{"compound": "Ca4Ir", "space_group": "I4_1/amd", "system": "(001) surface plane, 4.0 Å thin film", "method": "HSE06", "E_vac − EF [eV]": 2.59}
{"compound": "MoNb2Zn", "space_group": "P4/mmm", "system": "(110) surface plane, 6.9 Å thin film", "method": "r2SCAN", "E_vac − EF [eV]": 4.63}
{"compound": "GeNiPt5Si2", "space_group": "I-4m2", "system": "(100) surface plane, 3.9 Å thin film", "method": "vdW-DF2", "E_vac − EF [eV]": 5.15}
{"compound": "InNZr2", "space_group": "Cmcm", "system": "(001) surface plane, 9.2 Å thin film", "method": "TASK", "E_vac − EF [eV]": 2.75}
{"compound": "Cu2Y3", "space_group": "Cmmm", "system": "(100) surface plane, 8.9 Å thin film", "method": "optB88-vdW", "E_vac − EF [eV]": 2.75}
{"compound": "CrRuTa6", "space_group": "I4/mmm", "system": "(100) surface plane, 8.9 Å thin film", "method": "vdW-DF-cx", "E_vac − EF [eV]": 4.24}
{"compound": "AlAs2Hf6", "space_group": "P-62m", "system": "(10-10) surface plane, 12.5 Å thin film", "method": "r2SCAN", "E_vac − EF [eV]": 3.68}
{"compound": "Co5TaTi6", "space_group": "Immm", "system": "(001) surface plane, 12.6 Å thin film", "method": "PBEsol", "E_vac − EF [eV]": 4.29}
{"compound": "CN3Nb2Ti2", "space_group": "P4/mmm", "system": "(110) surface plane, 4.3 Å thin film", "method": "SOGGA", "E_vac − EF [eV]": 3.06}
{"compound": "AgAl3Cu4", "space_group": "P3m1", "system": "(11-20) surface plane, 5.5 Å thin film", "method": "HSE06", "E_vac − EF [eV]": 4.09}
{"compound": "AlNb2Ta", "space_group": "P4/mmm", "system": "(110) surface plane, 9.5 Å thin film", "method": "r²SCAN+SOC", "E_vac − EF [eV]": 4.80}
{"compound": "TiPt4", "space_group": "Imma", "system": "(100) surface, 7.9 Å film", "method": "PBEsol", "E_vac − EF [eV]": 5.12}
{"compound": "Fe2C", "space_group": "Pbcm", "system": "(010) surface, 9.7 Å film", "method": "PBEsol", "E_vac − EF [eV]": 4.97}
{"compound": "TaAlB", "space_group": "Cmcm", "system": "(001) surface, 6.2 Å film", "method": "PBEsol", "E_vac − EF [eV]": 4.25}
{"compound": "CoGaMnRu", "space_group": "F-43m", "system": "(110) surface plane, 4.1 Å thin film", "method": "PBEsol", "E_vac − EF [eV]": 4.72}
{"compound": "C4MoTi3", "space_group": "R-3m", "system": "(11-20) surface plane, 7.6 Å thin film", "method": "HSE06", "E_vac − EF [eV]": 4.05}
{"compound": "Ru4Ta5W", "space_group": "P4/mmm", "system": "(110) surface plane, 6.8 Å thin film", "method": "r2SCAN", "E_vac − EF [eV]": 4.67}
{"compound": "AlLaZn", "space_group": "C2/m", "system": "(110) surface plane, 15.8 Å thin film", "method": "r²SCAN+SOC", "E_vac − EF [eV]": 3.12}
{"compound": "Ag3Al", "space_group": "C2/m", "system": "(100) surface, 10.0 Å film", "method": "PBEsol", "E_vac − EF [eV]": 4.38}
{"compound": "C4Ta2TiW", "system": "film, in (100) orientation,, ≈9 Å thick, Ti → Zr substitution at the outermost Ti sites", "method": "MS-B86bl", "E_vac − EF [eV]": 3.16}
{"compound": "AsAuTe", "space_group": "C2/m", "system": "(100) surface plane, 11.5 Å thin film", "method": "r2SCAN", "E_vac − EF [eV]": 4.47}
{"compound": "CCrGeMn2", "space_group": "I4/mcm", "system": "(100) surface plane, 7.8 Å thin film", "method": "HSE06", "remark": "doubtful", "E_vac − EF [eV]": 3.51}
{"compound": "Ni5Rh4", "space_group": "I4/mmm", "system": "(100) surface plane, 15.5 Å thin film", "method": "HSE06", "E_vac − EF [eV]": 4.19}
{"compound": "Mg3Si2", "space_group": "P4_32_12", "system": "(100) surface plane, 10.4 Å thin film", "method": "PBEsol", "E_vac − EF [eV]": 3.70}
{"compound": "BRh6Ti2", "space_group": "Fm-3m", "system": "(111) surface plane, 18.0 Å thin film", "method": "PBEsol", "E_vac − EF [eV]": 5.31}
{"compound": "PdZn3", "space_group": "Pm-3m", "system": "(111) surface plane, 4.4 Å thin film", "method": "LDA", "E_vac − EF [eV]": 4.74}
{"compound": "Cu3Ni2Pt", "space_group": "Cm", "system": "(010) surface plane, 3.9 Å thin film", "method": "r2SCAN", "remark": "doubtful", "E_vac − EF [eV]": 4.55}
{"compound": "Ir2Ni", "system": "(001) film, about 12 Å thick ({110} on the underlying cubic axes), with Rh for the outermost Ir", "method": "r2SCAN", "E_vac − EF [eV]": 4.18}
{"compound": "IrNiSrZn", "space_group": "R3m", "system": "(11-20) surface plane, 4.2 Å thin film", "method": "HSEsol", "E_vac − EF [eV]": 3.91}
{"compound": "Cu3Ir", "space_group": "P4/nmm", "system": "(100) surface plane, 8.0 Å thin film", "method": "SG4", "E_vac − EF [eV]": 4.62}
{"compound": "CoGeHf", "space_group": "Pnma", "system": "(001) surface plane, 10.7 Å thin film", "method": "PBEsol", "E_vac − EF [eV]": 3.82}
{"compound": "GeNi5", "space_group": "C2/m", "system": "(100) surface plane, 11.0 Å thin film", "method": "HISS", "remark": "doubtful: the run may have ended in a false, metastable or unconverged electronic or spin state", "E_vac − EF [eV]": 4.00}